Simulation summary

- parallel bilayer of BN midway between Ab Bc and Ab Ca stacking, stacking order: bottom → top, anions: uppercase: r2SCAN+rVV10 (remark: not checked against measurements) energy relative to Ab Bc stacking 4.52 meV per unit cell, vertical distance between the nearest atomic planes of adjacent layers 3.331 angstrom